| compound | space group | case | method | computed band gap [eV] |
|---|---|---|---|---|
| MgTaRh$_{2}$ | I4/mmm | (100) slab, film thickness 4.2 Å | HISS | 0.0 |